Relaxed structures from a DFT study of the aqueous oxidation of the Ge-Si bond of Ge(SiH3)3-SiH3 (a cluster model of SiGe) by H2O2 with HF; 3 further explicit waters, its parts already together

They can include metastable forms and fragments. Learned potentials proposed many of the starting structures.

The reactants' complex (1 F, 1 Ge, 21 H, 5 O and 4 Si atoms, singlet), relaxed in B3LYP-D4 in a continuum of water:
32
pbc="F F F"
Si -0.658 2.935 -3.125
Ge 0.11 1.418 -1.441
Si 2.093 0.359 -2.255
Si 0.609 2.682 0.527
Si -1.598 -0.216 -1.094
O -0.677 0.61 3.426
O -0.682 -0.002 2.123
F -0.766 -4.109 1.11
O 1.205 -3.148 0.128
O -2.155 -2.179 2.465
O 1.797 -1.068 1.653
H -1.899 3.626 -2.685
H -0.953 2.207 -4.388
H 0.377 3.965 -3.407
H 3.073 1.378 -2.715
H 1.77 -0.533 -3.4
H 2.728 -0.456 -1.187
H -0.631 3.008 1.276
H 1.544 1.954 1.418
H 1.257 3.96 0.124
H -2.077 -0.693 -2.419
H -1.093 -1.386 -0.337
H -2.751 0.376 -0.369
H -1.284 1.363 3.305
H 0.075 -3.694 0.675
H -2.196 -2.447 3.396
H 1.002 -2.82 -0.763
H 1.454 -2.337 0.666
H -1.682 -2.909 2.009
H -1.256 -0.816 2.266
H 0.932 -0.622 1.828
H 2.333 -0.406 1.19

The products' complex (1 F, 1 Ge, 21 H, 5 O and 4 Si atoms, singlet), relaxed in B3LYP-D4 in a continuum of water:
32
pbc="F F F"
Si 3.229 0.42 -0.52
Ge 1.395 1.032 0.905
Si 0.908 -0.573 2.628
Si 1.567 3.287 1.725
Si -1.601 1.648 -0.047
O -0.09 1.007 -0.224
O -1.979 -2.363 0.515
F -1.682 -0.935 -3.535
O 0.406 -2.888 -0.696
O 0.304 -0.723 -2.25
O -3.499 -1.439 -1.572
H 3.172 1.205 -1.778
H 3.19 -1.031 -0.828
H 4.485 0.734 0.207
H 1.231 -1.945 2.164
H 1.713 -0.258 3.835
H -0.538 -0.494 2.958
H 0.465 3.59 2.672
H 2.868 3.413 2.43
H 1.52 4.242 0.589
H -2.268 1.598 -1.367
H -1.501 3.056 0.417
H -2.393 0.879 0.945
H 0.14 -0.028 -1.561
H -1.972 -1.681 1.203
H -2.892 -1.22 -2.313
H -0.422 -2.715 -0.178
H 1.129 -2.82 -0.053
H 0.406 -1.563 -1.715
H -0.786 -0.836 -2.97
H -2.542 -1.989 -0.209
H -3.963 -0.611 -1.375

An intermediate (1 F, 1 Ge, 21 H, 5 O and 4 Si atoms, singlet), relaxed in B3LYP-D4 in a continuum of water:
32
pbc="F F F"
Si -1.868 -0.341 0.929
Ge -0.715 1.722 0.569
Si -2.371 3.449 0.528
Si 0.613 2.142 2.512
Si 0.653 2.008 -1.416
O 1.201 -0.53 -2.639
O 0.557 0.008 -1.438
F 0.21 -2.713 -3.047
O -0.636 -3.911 -0.757
O 2.022 -1.112 0.421
O 1.174 -3.353 0.938
H -2.547 -0.802 -0.312
H -2.913 -0.188 1.98
H -0.944 -1.416 1.374
H -3.25 3.389 1.728
H -1.741 4.796 0.494
H -3.241 3.326 -0.674
H 1.358 3.424 2.383
H -0.204 2.211 3.754
H 1.617 1.054 2.694
H 0.017 1.989 -2.765
H 0.655 3.542 -1.242
H 2.139 1.85 -1.391
H 2.148 -0.59 -2.409
H 1.418 -0.656 -0.252
H 0.638 -1.817 -2.87
H -1.491 -3.531 -0.497
H -0.399 -3.469 -1.602
H 1.557 -2.347 0.715
H 2.015 -0.553 1.214
H 1.897 -3.995 0.824
H 0.431 -3.588 0.254
